Simulation summary

| compound | symmetry | case | method | remark | result |
|---|---|---|---|---|---|
| Rb2SrSnTe4 | I-42m | (100) surface, 13.0 Å film | HSE06 | - | surface energy 0.17 J/m2 |
| LaSbP2 | Cm | (010)-oriented surface, 11.9 Å film | HSE06 | - | electron affinity 4.25 eV |
| inverse Heusler CoFe2Si | - | Rh replacing Co (RhCo), 1 in 8 | LDA | - | density of states within about 0.4 eV of the Fermi level 0.768 states/eV per atom; spin polarisation near the Fermi level -17.67 %; net spin moment of the cell 37.56 μB; largest spin moment on one atom 2.522 μB |
| BaAgVTe3 | P21/m | (100) surface, 7.8 Å film | WC | doubtful: it includes the strain energy of another functional's geometry | surface energy 0.47 J/m2 |